At the r²SCAN level, SrOF (C2/m) shows an average of the 8 shortest interatomic distances from the Sr site of 2.534 angstrom.